DFT results

We ran GGA-PBE on the (10-10) surface plane of tungsten titanium carbide WTiC2 in R-3m (slab thickness = 5.3 Å) and found that its surface energy is 3.11 J/m².
When the (110) surface of B2 YRh in Pm-3m (19.1 Å film) is calculated with GGA-PBEsol, the surface energy is 1.42 J/m².
When the (11-20) surface plane of gray antimony (Sb) (slab thickness = 10.9 Å) is calculated with MACE-MPA-0 (machine-learned potential), the surface energy is 0.38 J/m².
When tetragonal ZrO2 (100) (slab thickness = 5.4 Å) is calculated with WC (remark: doubtful: it includes the strain energy of another functional's geometry), the surface energy is 1.84 J/m². In the lab, ZrO2 (tetragonal, P42/nmc) shows a mean surface energy of 0.9 J/m² (nanostructure, surface enthalpy, nanocrystalline samples, area from XRD crystallite size, oxide melt solution calorimetry).
We ran GGA-PBEsol on the (110) surface plane of tin sulfide SnS in Pnma (slab thickness = 7.5 Å) and found that its surface energy is 0.36 J/m².
When the (110) surface of FeCoB in Fmmm (5.3 Å film) is calculated with GGA-PBE (remark: doubtful: it includes the strain energy of another functional's geometry), the surface energy is 2.77 J/m².
We ran r²SCAN on Mg2PCl (11-20) in P-6m2 (slab thickness = 9.0 Å) and found that its surface energy is 0.24 J/m².
We ran r2SCAN+D4 on the (110) surface of MgZnO2 in P4/mmm (17.0 Å film) and found that its surface energy is 1.11 J/m².
When the (11-20) surface plane of mercury zinc selenide HgZnSe2 in P3m1 (slab thickness = 8.3 Å) is calculated with GGA-PBEsol, the surface energy is 0.19 J/m².
We ran r²SCAN on the (100) surface of HfO2 in P42/nmc (10.8 Å film) and found that its surface energy is 1.27 J/m².
We ran MACE-MPA-0 (machine-learned potential) on the (010) surface plane of nickel indium antimonide Ni3In2Sb2 in Cm (slab thickness = 4.1 Å) and found that its surface energy is 0.84 J/m².
We ran PET-OMAD-S (machine-learned potential) on the (101) surface plane of rubidium indium telluride RbInTe2 in I4/mcm (slab thickness = 11.3 Å) and found that its surface energy is 0.31 J/m².
When TiBrCl (100) in P4/nmm (slab thickness = 6.9 Å) is calculated with GGA-PBEsol (remark: doubtful: it includes the strain energy of another functional's geometry), the surface energy is 0.33 J/m².
We ran MACE-MPA-0 (machine-learned potential) on tetragonal WSi2 (001) (slab thickness = 7.8 Å) and found that its surface energy is 2.30 J/m².
When the (110) surface plane of Fe-Co-Pt compound FeCo2Pt in Pmmm (slab thickness = 4.2 Å) is calculated with GGA-PBE (remark: doubtful: it includes the strain energy of another functional's geometry), the surface energy is 2.05 J/m².
When orthorhombic ZnGeN2 (100) (slab thickness = 13.5 Å) is calculated with MACE-MPA-0 (machine-learned potential), the surface energy is 1.51 J/m².
We ran PBE+D3(BJ) on GeSiN2O (100) in P2_1 (slab thickness = 14.4 Å) (remark: doubtful: it includes the strain energy of another functional's geometry) and found that its surface energy is 1.88 J/m².
When the (100) surface of stishovite (SiO2) in P42/mnm (8.4 Å film) is calculated with r2SCAN+rVV10 (remark: doubtful: it includes the strain energy of another functional's geometry), the surface energy is 1.68 J/m². Experimentally, SiO2 (phase not stated) has a mean surface energy of 0.3 J/m².
We ran PET-OMat-S (machine-learned potential) on the (110) surface plane of Y-Pt-Zn compound Y2PtZn in P4/mmm (slab thickness = 10.1 Å) and found that its surface energy is 0.94 J/m².
When the (010) surface plane of Pd-Cu-Sn compound PdCuSn2 in Pnnm (slab thickness = 3.5 Å) is calculated with PET-OMat-S (machine-learned potential), the surface energy is 0.73 J/m².
When the (100) surface of HfCoNiSi2 in I-4m2 (3.7 Å film) is calculated with PET-OMat-S (machine-learned potential), the surface energy is 2.06 J/m².
We ran GGA-PBEsol on Ruddlesden-Popper Ba2PbO4 (001) (slab thickness = 19.9 Å) and found that its surface energy is 0.60 J/m².
When the (111) surface of Mo in Im-3m (6.4 Å film) is calculated with GGA-PBE, the surface energy is 3.16 J/m². Measurements on Mo (bcc, Im-3m) find a mean surface energy of 2.2 J/m².
We ran PBE+rVV10L on the (101) surface plane of nickel boride Ni2B in I4/mcm (slab thickness = 4.8 Å) (remark: doubtful: it includes the strain energy of another functional's geometry) and found that its surface energy is 2.56 J/m².